Task: estimate the DFT (PBEsol) result for Ga<sub>2</sub>Co<sub>6</sub>Mn<sub>3</sub>Si (space group I4/mmm) (+1% biaxial strain in the (001) plane).
Answer: lattice constant a 3.996 Å, lattice constant c 16.68 Å, calculated density 8.552 g/cm3, mean distance to the closest neighbouring atom 2.419 Å, shortest Ga–neighbor distance in the first coordination shell 2.442 Å and distance from Ga to its farthest first-shell neighbor 2.462 Å